Calculated properties

Calculations on hexagonal intermetallic HfTiSn (#189) with r2SCAN meta-GGA yield an electric field gradient Vzz at Hf of 9.19 ×10²¹ V/m², an asymmetry parameter of the electric field gradient at Hf of 0.80, a magnitude of e²qQ/h at the Hf site of 749 MHz, a highest Hf NQR frequency of 149 MHz, an electric field gradient Vzz at Ti of 1.48 ×10²¹ V/m² and an asymmetry parameter of the electric field gradient at Ti of 0.57.
Calculations on tetragonal ThAsTe (#129) with r2SCAN+rVV10 yield an electric field gradient Vzz at Th of -6.29 ×10²¹ V/m², an asymmetry parameter of the electric field gradient at Th of 0.00, a magnitude of e²qQ/h at the Th site of 473 MHz, a highest Th NQR frequency of 142 MHz, an electric field gradient Vzz at As of -19.5 ×10²¹ V/m² and an asymmetry parameter of the electric field gradient at As of 0.00.
Calculations on Ta2V3Ga (R-3m) with r2SCAN meta-GGA yield an electric field gradient Vzz at Ta of -5.12 ×10²¹ V/m², an asymmetry parameter of the electric field gradient at Ta of 0.00, a magnitude of e²qQ/h at the Ta site of 393 MHz, a highest Ta NQR frequency of 84.2 MHz, an electric field gradient Vzz at V of 3.09 ×10²¹ V/m² and an asymmetry parameter of the electric field gradient at V of 0.47.
Calculations on monoclinic intermetallic La3NiAg (#12) with r2SCAN meta-GGA yield an electric field gradient Vzz at Ni of 9.17 ×10²¹ V/m², an asymmetry parameter of the electric field gradient at Ni of 0.90, a magnitude of e²qQ/h at the Ni site of 35.9 MHz, a highest Ni NQR frequency of 20.3 MHz, an electric field gradient Vzz at Ag of -5.16 ×10²¹ V/m² and an asymmetry parameter of the electric field gradient at Ag of 0.86.
Calculations on orthorhombic Sr7Ge3N2 (#65) with r2SCAN meta-GGA yield an electric field gradient Vzz at N of 0.67 ×10²¹ V/m², an asymmetry parameter of the electric field gradient at N of 0.54, a magnitude of e²qQ/h at the N site of 0.331 MHz and a highest N NQR frequency of 0.293 MHz.
With r2SCAN meta-GGA, we obtain for rhombohedral copper titanium sulfide CuTi16S32 (#160) an electric field gradient Vzz at Cu of 0.42 ×10²¹ V/m², an asymmetry parameter of the electric field gradient at Cu of 0.00, a magnitude of e²qQ/h at the Cu site of 2.24 MHz and a highest Cu NQR frequency of 1.12 MHz.
Calculations on monoclinic Sb2Se (#10) with r2SCAN+rVV10 yield an electric field gradient Vzz at Se of -9.24 ×10²¹ V/m² and an asymmetry parameter of the electric field gradient at Se of 0.46.
Calculations on LaMg2Ag2 (I4/mmm) with r2SCAN meta-GGA yield an electric field gradient Vzz at La of 3.15 ×10²¹ V/m², an asymmetry parameter of the electric field gradient at La of 0.00, a magnitude of e²qQ/h at the La site of 15.7 MHz, a highest La NQR frequency of 3.36 MHz, an electric field gradient Vzz at Mg of -0.80 ×10²¹ V/m² and an asymmetry parameter of the electric field gradient at Mg of 0.00.
Calculations on tetragonal scandium nickel boride ScNi4B4 (#137) with r2SCAN meta-GGA yield an electric field gradient Vzz at Sc of -1.69 ×10²¹ V/m², an asymmetry parameter of the electric field gradient at Sc of 0.00, a magnitude of e²qQ/h at the Sc site of 9.01 MHz, a highest Sc NQR frequency of 1.93 MHz, an electric field gradient Vzz at Ni of 2.64 ×10²¹ V/m² and an asymmetry parameter of the electric field gradient at Ni of 0.18.
Calculations on monoclinic intermetallic BaIn2Sn8 (#12) with r2SCAN meta-GGA yield an electric field gradient Vzz at Ba of 4.68 ×10²¹ V/m², an asymmetry parameter of the electric field gradient at Ba of 0.44, a magnitude of e²qQ/h at the Ba site of 26.7 MHz, a highest Ba NQR frequency of 13.8 MHz, an electric field gradient Vzz at In of 9.69 ×10²¹ V/m² and an asymmetry parameter of the electric field gradient at In of 0.55.
Calculations on orthorhombic lanthanum nickel arsenide La2Ni8As (#38) with r2SCAN meta-GGA yield an electric field gradient Vzz at La of 3.04 ×10²¹ V/m², an asymmetry parameter of the electric field gradient at La of 0.91, a magnitude of e²qQ/h at the La site of 15.1 MHz, a highest La NQR frequency of 2.95 MHz, an electric field gradient Vzz at As of 4.12 ×10²¹ V/m² and an asymmetry parameter of the electric field gradient at As of 0.08.
With r2SCAN meta-GGA, we obtain for CeAuGe (P63mc) an electric field gradient Vzz at Ge of -3.88 ×10²¹ V/m², an asymmetry parameter of the electric field gradient at Ge of 0.01, a magnitude of e²qQ/h at the Ge site of 18.4 MHz and a highest Ge NQR frequency of 3.06 MHz.
Calculations on tetragonal intermetallic CaLaPt (#123) with r2SCAN meta-GGA yield an electric field gradient Vzz at Ca of -5.61 ×10²¹ V/m², an asymmetry parameter of the electric field gradient at Ca of 0.00, a magnitude of e²qQ/h at the Ca site of 5.54 MHz, a highest Ca NQR frequency of 1.19 MHz, an electric field gradient Vzz at La of 7.09 ×10²¹ V/m² and an asymmetry parameter of the electric field gradient at La of 0.00.
Calculations on monoclinic scandium tantalum carbide Sc5TaC4 (#12) with r2SCAN meta-GGA yield an electric field gradient Vzz at Ta of -7.98 ×10²¹ V/m², an asymmetry parameter of the electric field gradient at Ta of 0.72, a magnitude of e²qQ/h at the Ta site of 611 MHz and a highest Ta NQR frequency of 124 MHz.
Calculations on orthorhombic intermetallic YNi2Al3 (#63) with r2SCAN meta-GGA yield an electric field gradient Vzz at Y of -4.58 ×10²¹ V/m², an asymmetry parameter of the electric field gradient at Y of 0.31, an electric field gradient Vzz at Ni of -2.13 ×10²¹ V/m², an asymmetry parameter of the electric field gradient at Ni of 0.31, a magnitude of e²qQ/h at the Ni site of 8.33 MHz and a highest Ni NQR frequency of 4.23 MHz.
With r2SCAN meta-GGA, we obtain for tetragonal RhGeO4 (#109) an electric field gradient Vzz at Rh of -7.27 ×10²¹ V/m², an asymmetry parameter of the electric field gradient at Rh of 0.10, an electric field gradient Vzz at Ge of -2.94 ×10²¹ V/m², an asymmetry parameter of the electric field gradient at Ge of 0.08, a magnitude of e²qQ/h at the Ge site of 13.9 MHz and a highest Ge NQR frequency of 2.32 MHz.
With r2SCAN meta-GGA, we obtain for tetragonal intermetallic Pd2CuBi (#123) an electric field gradient Vzz at Pd of 0.34 ×10²¹ V/m², an asymmetry parameter of the electric field gradient at Pd of 0.00, a magnitude of e²qQ/h at the Pd site of 5.45 MHz, a highest Pd NQR frequency of 1.64 MHz, an electric field gradient Vzz at Cu of 1.64 ×10²¹ V/m² and an asymmetry parameter of the electric field gradient at Cu of 0.00.
Calculations on monoclinic scandium hafnium carbide Sc5HfC4 (#12) with r2SCAN meta-GGA yield an electric field gradient Vzz at Hf of -3.37 ×10²¹ V/m², an asymmetry parameter of the electric field gradient at Hf of 0.20, a magnitude of e²qQ/h at the Hf site of 275 MHz and a highest Hf NQR frequency of 58.6 MHz.
With r2SCAN meta-GGA, we obtain for tetragonal intermetallic Au2MnSn (#123) an electric field gradient Vzz at Mn of 0.72 ×10²¹ V/m², an asymmetry parameter of the electric field gradient at Mn of 0.00, a magnitude of e²qQ/h at the Mn site of 5.75 MHz, a highest Mn NQR frequency of 1.73 MHz, an electric field gradient Vzz at Sn of -13.9 ×10²¹ V/m² and an asymmetry parameter of the electric field gradient at Sn of 0.00.
Calculations on tetragonal intermetallic Sc5AgIn4 (#123) with r2SCAN meta-GGA yield an electric field gradient Vzz at Ag of 6.24 ×10²¹ V/m² and an asymmetry parameter of the electric field gradient at Ag of 0.00.
Calculations on ZrNi12In3 (P4/mmm) with r2SCAN meta-GGA yield an electric field gradient Vzz at Zr of 1.38 ×10²¹ V/m², an asymmetry parameter of the electric field gradient at Zr of 0.00, a magnitude of e²qQ/h at the Zr site of 5.88 MHz and a highest Zr NQR frequency of 1.76 MHz.
Calculations on tetragonal magnesium zirconium phosphide MgZrP (#129) with r2SCAN meta-GGA yield an electric field gradient Vzz at Mg of -2.82 ×10²¹ V/m², an asymmetry parameter of the electric field gradient at Mg of 0.00, a magnitude of e²qQ/h at the Mg site of 13.6 MHz, a highest Mg NQR frequency of 4.07 MHz, an electric field gradient Vzz at Zr of 0.53 ×10²¹ V/m² and an asymmetry parameter of the electric field gradient at Zr of 0.00.
Calculations on HfZrRhZn (P4mm) with r2SCAN meta-GGA yield an electric field gradient Vzz at Hf of 0.07 ×10²¹ V/m², an asymmetry parameter of the electric field gradient at Hf of 0.00, a magnitude of e²qQ/h at the Hf site of 5.71 MHz, a highest Hf NQR frequency of 1.22 MHz, an electric field gradient Vzz at Zr of -1.22 ×10²¹ V/m² and an asymmetry parameter of the electric field gradient at Zr of 0.00.
With r2SCAN+rVV10, we obtain for BaHgUBr6 (P-31c) an electric field gradient Vzz at Ba of 4.12 ×10²¹ V/m², an asymmetry parameter of the electric field gradient at Ba of 0.00, a magnitude of e²qQ/h at the Ba site of 23.5 MHz, a highest Ba NQR frequency of 11.7 MHz, an electric field gradient Vzz at Br of 7.42 ×10²¹ V/m² and an asymmetry parameter of the electric field gradient at Br of 0.59.